ωB97X-D3(BJ) run on gaseous TaF4(NCO)⁺, doublet, cation of: tetrafluoro(isocyanato)tantalum finished: min. Ta-F distance (centre to ligand) = 1.814 angstrom, longest Ta–F distance from the central atom to a ligand = 1.824 angstrom, tantalum–nitrogen distance = 2.287 angstrom, smallest F–Ta–F valence angle = 98 °, largest F–Ta–F bond angle = 121 °, smallest fluorine–tantalum–nitrogen angle = 79 °
ωB97X-D3(BJ) run on gaseous TaF5(AsH3)⁻, doublet, anion of: (arsine)pentafluorotantalum finished: min. Ta-F distance (centre to ligand) = 1.930 angstrom, longest Ta–F distance from the central atom to a ligand = 1.992 angstrom, tantalum–arsenic distance = 2.687 angstrom, smallest arsenic–tantalum–fluorine angle = 79 °, θ_max(As–Ta–F) = 180 °, smallest F–Ta–F valence angle = 87 °
ωB97X-D3(BJ) run on gaseous TaF5(C2H4)⁻, doublet, anion of: (ethylene)pentafluorotantalum finished: min. Ta-F distance (centre to ligand) = 1.921 angstrom, longest Ta–F distance from the central atom to a ligand = 1.958 angstrom, distance from the tantalum centre to a ligand carbon atom = 2.396 angstrom, smallest C2H4-Ta-F angle = 83 degrees, largest C2H4-Ta-F angle = 180 degrees, smallest F–Ta–F valence angle = 83 °
ωB97X-D3(BJ) run on gaseous TaF4(OH)⁻, doublet, anion of: tetrafluoro(hydroxo)tantalum finished: min. Ta-F distance (centre to ligand) = 1.923 angstrom, longest Ta–F distance from the central atom to a ligand = 2.006 angstrom, tantalum–oxygen distance = 1.957 angstrom, smallest F–Ta–F valence angle = 86 °, largest F–Ta–F bond angle = 163 °, smallest fluorine–tantalum–oxygen angle = 79 °
ωB97X-D3(BJ) run on gaseous TaF4(OtBu), name: (tert-butoxo)tetrafluorotantalum finished: min. Ta-F distance (centre to ligand) = 1.876 angstrom, longest Ta–F distance from the central atom to a ligand = 1.890 angstrom, tantalum–oxygen distance = 1.825 angstrom, smallest F–Ta–F valence angle = 86 °, largest F–Ta–F bond angle = 165 °, smallest fluorine–tantalum–oxygen angle = 97 °